First-principles data

formula; symmetry; method; G [GPa]; elastic modulus [GPa]; Poisson ratio (ν); mass per unit volume [g/cc]; B [GPa]; universal elastic anisotropy index
Fe4Ge; #2; r2SCAN; 72.1; 189; 0.31; 8.11; 167; 2.1
V3MoO6; R3; r2SCAN+U; 62.3; 170; 0.37; 5.40; 216; 0.43
Mg8InSn4; Pm-3m; r2SCAN; 17.3; 46.0; 0.33; 3.96; 44.9; 0.21
CsTbS2; #166; r2SCAN+rVV10; 28.8; 72.0; 0.25; 5.13; 47.7; 0.65